Calculated properties

Q: What does GFN1-xTB (tight binding) give for SnSi4C5 [R3m, #160]?
A: The elastic stiffness constant C13 is 81.39 GPa, the elastic stiffness constant C33 is 421.1 GPa and the elastic stiffness constant C44 is 92.97 GPa.

Q: What does GGA-PBEsol give for Al5P3As2 [R3m, #160]?
A: The elastic stiffness constant C13 is 43.08 GPa, the elastic stiffness constant C33 is 155.9 GPa, the elastic stiffness constant C44 is 37.90 GPa, the Poisson's ratio (Hill) is 0.273, the calculated Vickers hardness (empirical relation) is 6.518 GPa and the polycrystalline longitudinal sound velocity is 6.872 km/s.

Task: estimate the GGA-PBE result for TiMoN2 [P-6m2, #187].
Answer: elastic stiffness constant C13 132.4 GPa, elastic stiffness constant C33 713.4 GPa and elastic stiffness constant C44 202.2 GPa

Task: estimate the DFT-LDA result for PbSnI4 [R-3m].
Answer: elastic stiffness constant C13 11.08 GPa, elastic stiffness constant C33 23.38 GPa and elastic stiffness constant C44 7.61 GPa

Q: What does GGA-PBE give for MgHgZnTe3 [P3m1, #156]?
A: The elastic stiffness constant C13 is 24.03 GPa, the elastic stiffness constant C33 is 61.22 GPa, the elastic stiffness constant C44 is 11.62 GPa, the Poisson's ratio (Hill) is 0.335, the polycrystalline longitudinal sound velocity is 3.194 km/s and the isotropic aggregate VS is 1.591 km/s.

Task: estimate the GGA-PBEsol result for HfMoN2 [P-6m2, #187].
Answer: elastic stiffness constant C13 223.9 GPa, elastic stiffness constant C33 516.3 GPa, elastic stiffness constant C44 112.2 GPa, Poisson's ratio (Hill) 0.317, polycrystalline longitudinal sound velocity 6.430 km/s and isotropic aggregate VS 3.332 km/s

Q: What does GGA-PBEsol give for AuCuSn2 [P-3m1, #164]?
A: The elastic stiffness constant C13 is 63.57 GPa, the elastic stiffness constant C33 is 173.2 GPa and the elastic stiffness constant C44 is 43.57 GPa.

Task: estimate the GGA-PBEsol result for MgZn4O5 [I-4].
Answer: elastic stiffness constant C13 126.3 GPa, elastic stiffness constant C33 165.2 GPa and elastic stiffness constant C44 66.04 GPa